{"formula": "ZnPtS2", "sg": "P-3m1", "xc": "r2SCAN+rVV10", "magnetization M [μB/atom]": 0.00}
{"formula": "Sr2CoPd2Si", "sg": "C2/m", "case": "(110) surface", "xc": "DFT-r2SCAN", "specific surface energy [J m-2]": 0.54}
{"formula": "LiCa2Mn2P3", "sg": "P63/mmc", "xc": "DFT-r2SCAN", "V/N [A^3/atom]": 19.5}
{"formula": "V₆Fe₁₂Ga₅Ge", "sg": "Cmmm, no. 65", "case": "double counting: fixed, bands: pbesol, kelvin: 600", "xc": "PBEsol+DMFT at 600 K with a fixed double counting, paramagnetic", "DMFT gap in the paramagnetic phase [eV]": 0.0, "DMFT mass enhancement": 1.62, "Sommerfeld coefficient γ per formula unit from DMFT [mJ/(mol K²)]": 65.1, "maximum single-axis long-lived local moment of the paramagnetic phase from DMFT [μ_B]": 0.31, "maximum instantaneous local moment along a single axis (DMFT) [μ_B]": 1.77}
{"formula": "SrCuZnF₇", "sg": "P1̄, no. 2", "xc": "DFT-r2SCAN", "V/N [A^3/atom]": 12.1}
{"formula": "SnMoO₃", "sg": "P1̄, no. 2", "xc": "r2SCAN+rVV10", "magnetization M [μB/atom]": 0.00}
{"formula": "MgBe₄Se₅", "sg": "P2₁, no. 4", "xc": "r2SCAN+rVV10", "calculated bandgap energy [eV]": 3.86}
{"formula": "FeAlRh₂O₆", "sg": "Cm, no. 8", "xc": "r2SCAN+U", "max. atomic moment [μ_B]": 3.62, "spontaneous magnetization [T]": 0.00, "lowest energy among non-FM spin configurations, referenced to FM [meV per magnetic atom]": -194}
{"formula": "CoSnWO₆", "sg": "Pbcn, no. 60", "xc": "r2SCAN+U+rVV10", "crystallographic density Dx [g/cm^3]": 7.55, "formation energy ΔEcp relative to the most competing phases [meV atom⁻¹]": 82}
{"formula": "CsRbCu₄F₁₂", "sg": "P2₁, no. 4", "xc": "DFT-HSE06", "calculated minimum direct band gap [eV]": 1.25}
{"formula": "K3As", "sg": "P63/mmc", "case": "(10-11) surface", "xc": "r2SCAN+rVV10", "specific surface energy [J m-2]": 0.31}
{"formula": "Ti₂Pd₂In(1 0 0) surface", "sg": "P4/mbm, no. 127", "xc": "DFT-r2SCAN", "specific surface energy [J m-2]": 1.69}
{"formula": "GeRu₂O₇", "sg": "Pnna, no. 52", "xc": "r2SCAN+rVV10", "calculated minimum direct band gap [eV]": 0.48}
{"formula": "InAlS₂", "sg": "P3m1, no. 156", "xc": "optB86b-vdW", "magnetization M [μB/atom]": 0.00}
{"formula": "Mg₂Sc₂Se₅", "sg": "C2/m, no. 12", "xc": "r2SCAN+rVV10", "magnetization M [μB/atom]": 0.00}
{"formula": "Sc₂HfN", "sg": "C222₁, no. 20", "xc": "DFT-r2SCAN", "crystallographic density Dx [g/cm^3]": 6.59, "formation energy ΔEcp relative to the most competing phases [meV atom⁻¹]": 157, "crystal binding energy relative to isolated atoms [eV atom⁻¹]": 5.75, "D(EF) [per eV per atom]": 0.69}
{"formula": "Pd₃Te", "sg": "I4̄, no. 82", "xc": "DFT-r2SCAN", "shear modulus μ [GPa]": 12, "E [GPa]": 34}
{"formula": "CuMnFeO₄(1 1 3) surface", "sg": "P4₁22, no. 91", "xc": "DFT-r2SCAN", "remark": "may be polar", "specific surface energy [J m-2]": 1.24}
{"formula": "Pd2HfO5", "sg": "P2/m", "xc": "DFT-r2SCAN", "ΔHf [eV atom⁻¹]": -1.63}
{"formula": "Mg₁₉SbC₂ON₇S₂", "sg": "P6₃/mmc, no. 194", "xc": "DFT-r2SCAN", "V/N [A^3/atom]": 14.3}
{"formula": "BaLaCuF7", "sg": "P-1", "xc": "DFT-r2SCAN", "V/N [A^3/atom]": 14.6}
{"formula": "Mo₂Se₅", "sg": "R3̄m, no. 166", "xc": "r2SCAN+rVV10", "crystallographic density Dx [g/cm^3]": 6.41, "formation energy ΔEcp relative to the most competing phases [meV atom⁻¹]": 193, "crystal binding energy relative to isolated atoms [eV atom⁻¹]": 4.10, "D(EF) [per eV per atom]": 0.43}
{"formula": "Rb₂GeS₃", "sg": "C2/m, no. 12", "xc": "r2SCAN+rVV10", "magnetization M [μB/atom]": 0.00}
{"formula": "MnMoN", "sg": "P4/nmm", "xc": "DFT-r2SCAN", "shear modulus μ [GPa]": 93, "E [GPa]": 242}